Calculated properties

LAK run on silver bismuth oxide (Ag2BiO3) (No. 52), crystal structure from r²SCAN, cell edges a, b, c in order of increasing length (remark: its Fermi surface is small, so slight doping could change this greatly) finished: ballistic conductance per area (across the (001) plane) = 0.0227 ×10¹⁵ S/m², ballistic conductance per area (across the (100) plane) = 0.0276 ×10¹⁵ S/m², ballistic conductance per area (across the (010) plane) = 0.0595 ×10¹⁵ S/m², ballistic conductance per area (across the (110) plane) = 0.0434 ×10¹⁵ S/m², ballistic conductance per area (across the (101) plane) = 0.0287 ×10¹⁵ S/m², ballistic conductance per area (across the (011) plane) = 0.0520 ×10¹⁵ S/m²
LAK run on Bi2Ir2O7 (Fd-3m), r2SCAN structure finished: ballistic conductance per area (across the (001) plane) = 0.330 ×10¹⁵ S/m², ballistic conductance per area (across the (110) plane) = 0.332 ×10¹⁵ S/m², ballistic conductance per area (across the (111) plane) = 0.314 ×10¹⁵ S/m²
TASK run on Li (No. 229) (remark: not checked against measurements) finished: ballistic conductance per area (across the (001) plane) = 0.776 ×10¹⁵ S/m², ballistic conductance per area (across the (110) plane) = 0.771 ×10¹⁵ S/m², ballistic conductance per area (across the (111) plane) = 0.792 ×10¹⁵ S/m², ballistic conductance per area (mean over all planes) = 0.777 ×10¹⁵ S/m²
r²SCAN + SOC run on B2 YMg, r2SCAN-optimized geometry finished: ballistic conductance per area (across the (001) plane) = 0.608 ×10¹⁵ S/m², ballistic conductance per area (across the (110) plane) = 0.637 ×10¹⁵ S/m², ballistic conductance per area (across the (111) plane) = 0.600 ×10¹⁵ S/m²
DFT-HSE06 run on titanium nickel germanide (TiNiGe) (No. 62), geometry optimized at the r²SCAN level, axis convention b < a < c (remark: its Fermi surface is small, so slight doping could change this greatly) finished: ballistic conductance per area (across the (111) plane) = 0.0555 ×10¹⁵ S/m²
DFT-HSE06 run on lanthanum ruthenium boride (La3Ru8B6) (No. 69), crystal structure from r²SCAN, cell edges a, b, c in order of increasing length finished: ballistic conductance per area (across the (111) plane) = 0.453 ×10¹⁵ S/m²
r²SCAN + SOC run on Zr5Pt3 (P63/mcm), r2SCAN structure finished: ballistic conductance per area (across the (0001) plane) = 0.333 ×10¹⁵ S/m², ballistic conductance per area (across the (10-10) plane) = 0.234 ×10¹⁵ S/m², ballistic conductance per area (across the (11-20) plane) = 0.233 ×10¹⁵ S/m², ballistic conductance per area (across the (10-11) plane) = 0.322 ×10¹⁵ S/m²
DFT-HSE06 run on MgZn2-type Na2Ba, r2SCAN-optimized geometry (remark: a lower, magnetic state may exist) finished: ballistic conductance per area (across the (0001) plane) = 0.141 ×10¹⁵ S/m², ballistic conductance per area (across the (10-10) plane) = 0.228 ×10¹⁵ S/m², ballistic conductance per area (across the (11-20) plane) = 0.236 ×10¹⁵ S/m², ballistic conductance per area (across the (10-11) plane) = 0.221 ×10¹⁵ S/m²
LAK run on La-Ti-Bi compound La3TiBi5 (No. 193), r2SCAN-optimized geometry (remark: without dispersion, so weakly bound layers or chains may lie too far apart) finished: ballistic conductance per area (across the (0001) plane) = 0.292 ×10¹⁵ S/m², ballistic conductance per area (across the (10-10) plane) = 0.133 ×10¹⁵ S/m², ballistic conductance per area (across the (11-20) plane) = 0.134 ×10¹⁵ S/m², ballistic conductance per area (across the (10-11) plane) = 0.261 ×10¹⁵ S/m²
r²SCAN + SOC run on Ca-Au-Ga compound CaAuGa (No. 62), geometry optimized at the r²SCAN level, axis convention b < a < c finished: ballistic conductance per area (across the (001) plane) = 0.366 ×10¹⁵ S/m², ballistic conductance per area (across the (100) plane) = 0.278 ×10¹⁵ S/m², ballistic conductance per area (across the (010) plane) = 0.412 ×10¹⁵ S/m², ballistic conductance per area (across the (110) plane) = 0.382 ×10¹⁵ S/m², ballistic conductance per area (across the (101) plane) = 0.348 ×10¹⁵ S/m², ballistic conductance per area (across the (011) plane) = 0.422 ×10¹⁵ S/m²
DFT-HSE06 run on titanium phosphide (TiP2) (No. 62), geometry optimized at the r²SCAN level, axis convention b < a < c finished: ballistic conductance per area (across the (001) plane) = 0.109 ×10¹⁵ S/m², ballistic conductance per area (across the (100) plane) = 0.182 ×10¹⁵ S/m², ballistic conductance per area (across the (010) plane) = 0.192 ×10¹⁵ S/m², ballistic conductance per area (across the (110) plane) = 0.196 ×10¹⁵ S/m², ballistic conductance per area (across the (101) plane) = 0.167 ×10¹⁵ S/m², ballistic conductance per area (across the (011) plane) = 0.183 ×10¹⁵ S/m²
DFT-HSE06 run on CsCl-type NiAl (remark: not checked against measurements) finished: ballistic conductance per area (across the (001) plane) = 0.993 ×10¹⁵ S/m², ballistic conductance per area (across the (110) plane) = 1.03 ×10¹⁵ S/m², ballistic conductance per area (across the (111) plane) = 1.08 ×10¹⁵ S/m², ballistic conductance per area (mean over all planes) = 1.03 ×10¹⁵ S/m²
LAK run on Mg-Pb compound Mg2Pb (No. 62), geometry optimized at the r²SCAN level, axis convention b < a < c finished: ballistic conductance per area (across the (111) plane) = 0.316 ×10¹⁵ S/m²
DFT-r2SCAN run on barium bismuth antimonide (Ba2BiSb2) (No. 71), crystal structure from r²SCAN, cell edges a, b, c in order of increasing length (remark: without dispersion, so weakly bound layers or chains may lie too far apart) finished: ballistic conductance per area (across the (111) plane) = 0.286 ×10¹⁵ S/m²
r²SCAN + SOC run on Lu-Os compound Lu3Os (No. 62), at the r2SCAN equilibrium geometry, lattice constants ordered c < a < b finished: ballistic conductance per area (across the (001) plane) = 0.187 ×10¹⁵ S/m², ballistic conductance per area (across the (100) plane) = 0.176 ×10¹⁵ S/m², ballistic conductance per area (across the (010) plane) = 0.209 ×10¹⁵ S/m², ballistic conductance per area (across the (110) plane) = 0.188 ×10¹⁵ S/m², ballistic conductance per area (across the (101) plane) = 0.187 ×10¹⁵ S/m², ballistic conductance per area (across the (011) plane) = 0.192 ×10¹⁵ S/m²
r²SCAN + SOC run on LuSn2 (Cmcm), r2SCAN structure, axes c < a < b finished: ballistic conductance per area (across the (001) plane) = 0.574 ×10¹⁵ S/m², ballistic conductance per area (across the (100) plane) = 0.486 ×10¹⁵ S/m², ballistic conductance per area (across the (010) plane) = 0.411 ×10¹⁵ S/m², ballistic conductance per area (across the (110) plane) = 0.481 ×10¹⁵ S/m², ballistic conductance per area (across the (101) plane) = 0.517 ×10¹⁵ S/m², ballistic conductance per area (across the (011) plane) = 0.574 ×10¹⁵ S/m²